First-principles data

Crystal & System & Method & Restoring force on the hydrogen atom at t = 42.91 fs [eV/Å] & Restoring force on the hydrogen atom at t = 53.41 fs [eV/Å] & Restoring force on the hydrogen atom at t = 62.41 fs [eV/Å] \\
\hline
surface obtained by adding 6.8 HF units per nm² to clean Si(100) with p(2×2) dimer buckling & recoil ejection of H from the surface, outward normal impulse on the hydrogen atom, bound to 1 surface silicon atom and recessed 1.88 Å from the highest atom, recoil energy 3.729 eV, one trajectory in a 1.18 nm² cell at 0 K & r2SCAN molecular dynamics & -0.01 & 0.00 & 0.01 \\